crystal & symmetry & theory & result \\
\hline
iridium antimonide IrSb & P6₃/mmc, no. 194 & PET-OMAD-S (machine-learned potential) & VRH shear modulus G 64.53 GPa; isotropic Young's modulus in the Voigt–Reuss–Hill (VRH) scheme 171.8 GPa; second-order elastic constant C11 232.2 GPa; second-order elastic constant C12 138.7 GPa; second-order elastic constant C13 115.8 GPa; second-order elastic constant C33 333.1 GPa \\
LaRa₂AsO₆ & Fm-3m, no. 225 & DFT (PBEsol) & VRH shear modulus G 66.77 GPa; isotropic Young's modulus in the Voigt–Reuss–Hill (VRH) scheme 172.1 GPa; Poisson's ratio (Voigt–Reuss–Hill average) 0.289; polycrystalline longitudinal elastic wave velocity vl 5.179 km/s; transverse acoustic velocity vT in polycrystalline form 2.821 km/s \\